Calculated properties

With r²SCAN+rVV10, we obtain for rhombohedral Bi6InMg8 (R-3) a C15 of 1.0 GPa.
Calculations on Ti9O17 (P-1) with r²SCAN+U yield a C44 of 85.6 GPa, a C55 of 109 GPa, a C66 of 117 GPa, a C14 of -14.9 GPa, a C15 of 16.8 GPa and a C16 of 31.5 GPa.
Calculations on YAgCr2O8 (I-4m2) with DFT (r2SCAN) yield a C11 of 164 GPa, a C12 of 37.4 GPa, a C13 of 72.4 GPa, a C33 of 213 GPa, a C44 of 25.8 GPa and a C66 of 8.4 GPa.
Calculations on rhombohedral SbI3 with r²SCAN+rVV10 yield a C11 of 28.3 GPa, a C12 of 8.4 GPa, a C13 of 6.3 GPa, a C33 of 20.8 GPa, a C44 of 6.2 GPa and a C14 of -0.2 GPa.
Calculations on Sr5As2P6 (C2/m) with r²SCAN+rVV10 yield a C46 of 12.2 GPa.
With r²SCAN+U, we obtain for Sr2CoGaO5 (Cmc21) a C11 of 220 GPa, a C12 of 81.7 GPa, a C13 of 61.9 GPa, a C22 of 135 GPa, a C23 of 85.1 GPa and a C33 of 153 GPa.
Calculations on rhombohedral ScNi2BiO6 (R3) with r²SCAN+U yield a C15 of 0.0 GPa.
Calculations on monoclinic La2I5 (P2_1/m) with r²SCAN+rVV10 yield a C46 of -3.1 GPa.
With DFT (r2SCAN), we obtain for monoclinic Pd8SiSb2 (C2/m) a C11 of 193 GPa, a C12 of 114 GPa, a C13 of 123 GPa, a C22 of 228 GPa, a C23 of 163 GPa and a C33 of 175 GPa.
With DFT (r2SCAN), we obtain for tetragonal Rh2Y5Te (I4/mcm) a C11 of 95.1 GPa, a C12 of 44.9 GPa, a C13 of 58.5 GPa, a C33 of 65.9 GPa, a C44 of 30.8 GPa and a C66 of 20.8 GPa.
Calculations on ilmenite-type AgSbO3 with DFT (r2SCAN) (remark: elastically unstable) yield a C11 of 208 GPa, a C12 of 114 GPa, a C13 of 67.8 GPa, a C33 of 115 GPa, a C44 of -4.8 GPa and a C14 of 3.3 GPa.
With DFT (r2SCAN), we obtain for monoclinic Zn3Mg6Sr (P2_1/m) a C44 of 26.5 GPa, a C55 of 18.2 GPa, a C66 of 34.5 GPa, a C15 of -12.8 GPa, a C25 of 3.2 GPa and a C35 of 7.8 GPa.
With DFT (r2SCAN), we obtain for hexagonal Ni5Eu (P6/mmm) a C11 of 207 GPa, a C12 of 104 GPa, a C13 of 94.6 GPa, a C33 of 289 GPa and a C44 of 75.4 GPa.
With DFT (r2SCAN), we obtain for orthorhombic Mo4N3 (Imm2) a C44 of 173 GPa, a C55 of 173 GPa and a C66 of 175 GPa.
Calculations on rhombohedral HfIn3Sc3Se8 (R-3m) with r²SCAN+rVV10 yield a C11 of 89.0 GPa, a C12 of 21.9 GPa, a C13 of 20.2 GPa, a C33 of 69.1 GPa, a C44 of 24.3 GPa and a C14 of -8.5 GPa.
With DFT (r2SCAN), we obtain for monoclinic Sn2BiAgS4 (P2/m) a C11 of 99.8 GPa, a C12 of 45.6 GPa, a C13 of 50.3 GPa, a C22 of 94.2 GPa, a C23 of 51.8 GPa and a C33 of 85.2 GPa.